DFT results

Formula & System & Method & Remark & Result \\
\hline
Mg-substituted wurtzite BeO (50% cation-site substitution) & fully relaxed, single Be$_{24}$Mg$_{24}$O$_{48}$ SQS, single domain & r2SCAN+rVV10 & - & clamped-ion piezoelectric constant e33 -0.23 C/m²; internal-strain part of the piezoelectric constant e33 2.50 C/m²; clamped-ion elastic constant C33 341 GPa \\
La-substituted wurtzite Al$_{0.67}$Sc$_{0.33}$N (16.7% cation-site substitution) & (0001) film, biaxial strain ε = -2%, one Al$_{24}$Sc$_{16}$La$_8$N$_{48}$ quasirandom cell, no domain walls & r2SCAN+rVV10 & - & clamped-ion piezoelectric constant e33 -0.70 C/m²; internal-strain part of the piezoelectric constant e33 2.34 C/m²; clamped-ion elastic constant C33 344 GPa \\
In-substituted wurtzite GaN (16.7% cation-site substitution) & fully relaxed, single Ga$_{40}$In$_8$N$_{48}$ SQS, single domain & r2SCAN+rVV10 & - & clamped-ion piezoelectric constant e33 -0.86 C/m²; internal-strain part of the piezoelectric constant e33 1.75 C/m²; clamped-ion elastic constant C33 433 GPa \\
polar orthorhombic (Pca21) HfO2 with Sn on 18.8% of the cation sites & stress-free, one quasi-random Hf26Sn6O64 cell, single domain, axis 1 the long one and 3 along the polarization as counted from fluorite & r2SCAN+rVV10 & - & clamped-ion piezoelectric constant e33 0.56 C/m²; internal-strain part of the piezoelectric constant e33 -2.97 C/m²; clamped-ion elastic constant C33 449 GPa \\
Pca21-phase ZrO$_2$ in which Ge fills adjacent cation planes normal to b in turn, on 6.25% of the cation sites & no applied stress, Zr$_{30}$Ge$_2$O$_{64}$ model cell, single-domain crystal, axis convention: 1 the longest axis, 3 parallel to P on the fluorite-referenced branch & r2SCAN+rVV10 & - & clamped-ion piezoelectric constant e33 0.61 C/m²; internal-strain part of the piezoelectric constant e33 -2.87 C/m²; clamped-ion elastic constant C33 439 GPa \\
Sc-substituted wurtzite GaN (8.33% cation-site substitution) & (0001) film, biaxial strain ε = +3%, one Ga$_{44}$Sc$_4$N$_{48}$ quasirandom cell, no domain walls & r2SCAN+rVV10 & - & clamped-ion piezoelectric constant e33 -0.75 C/m²; internal-strain part of the piezoelectric constant e33 2.27 C/m²; clamped-ion elastic constant C33 393 GPa \\
Pca2₁ Hf$_{0.5}$Zr$_{0.5}$O$_2$ & one Hf$_{16}$Zr$_{16}$O$_{64}$ quasi-random supercell as a single-domain (001) film, equibiaxial strain of +2%, Voigt axes set with 1 on the long axis and 3 on the polarization vector counted from the fluorite structure & r2SCAN+rVV10 & - & clamped-ion piezoelectric constant e33 0.60 C/m²; internal-strain part of the piezoelectric constant e33 -2.75 C/m²; clamped-ion elastic constant C33 421 GPa \\
polar orthorhombic (Pca21) Hf0.5Zr0.5O2 with Sm on 12.5% of the cation sites and compensating vacancies on 3.12% of the O sites & stress-free, one quasi-random Hf14Zr14Sm4O62 cell, single domain, axis 1 the long one and 3 along the polarization as counted from fluorite & r2SCAN+rVV10 & the polar phase is strongly distorted; functionals disagree widely & clamped-ion piezoelectric constant e33 0.41 C/m²; internal-strain part of the piezoelectric constant e33 -0.33 C/m² \\